Simulation summary

[r²SCAN] triclinic CaLa3Ru [P1]: cell volume per atom = 35.7 Å3/atom